When a Ga-on-Ge substitution (Ga_Ge) in Ag₂GeS₃ [Cmc2₁] (1 in 6) is calculated with r2SCAN+D3(BJ)+SOC (remark: doubtful: it includes the strain energy of another functional's geometry), the substitution energy is -0.52 eV.
When a Hf-on-In substitution (Hf_In) in zinc-blende InAs (1 in 27) is calculated with HSE06 (remark: doubtful), the substitution energy is 0.44 eV.
When a Lu-on-Y substitution (Lu_Y) (8-fold site) in Y₅Ge₃O [P6₃/mcm] (1 in 20) is calculated with r2SCAN, the substitution energy is 0.04 eV.
When a Li-on-Hg substitution (Li_Hg) (site 2 of 2) in ordered Cd₀.₅Hg₀.₅Te [P3m1] (1 in 8) is calculated with r2SCAN, the substitution energy is -0.98 eV.
We ran PBEsol on Cu substituting for Zn in chalcopyrite ZnGeP2 [I-42d] (1 in 10) and found that its substitution energy is 0.74 eV.
When a Si-on-Ga substitution (Si_Ga) in GaIr₂Ca₃ [R3̄c] (1 in 4) is calculated with MS1 (remark: doubtful: it includes the strain energy of another functional's geometry), the substitution energy is -0.26 eV.
When a Sb-on-Te substitution (Sb_Te) (next to 3 Cd and 1 Mg) in ordered Mg₀.₂₅Cd₀.₇₅S₀.₇₅Te₀.₂₅ [Cm] (1 in 4) is calculated with PBEsol+D3 (remark: doubtful: it includes the strain energy of another functional's geometry), the substitution energy is 1.47 eV.
When a substitutional Hf dopant (Hf_Ti) (site 1 of 2) in Ti [C2/m] (1 in 36) is calculated with r2SCAN, the substitution energy is 0.17 eV.
When a Ni-on-Au substitution (Ni_Au) (next to 6 Ga and 3 Sc) in GaAuSc [P31m] (1 in 9) is calculated with PET-OMat-S (machine-learned potential), the substitution energy is -0.07 eV.
We ran PBEsol on Ge substituting for As in Ni5SiAs [P4/mmm] (1 in 4) and found that its substitution energy is -0.07 eV.
When B substituting for Si in MgCu2SiS4 [Pmn21] (1 in 4) is calculated with WC (remark: doubtful: it includes the strain energy of another functional's geometry), the substitution energy is 1.00 eV.
We ran PET-OMat-S (machine-learned potential) on a Ga-on-Si substitution (Ga_Si) (next to 2 Ge and 2 Si) in Sn₅Ge₃Si₄ [Pm] (1 in 8) and found that its substitution energy is -0.29 eV.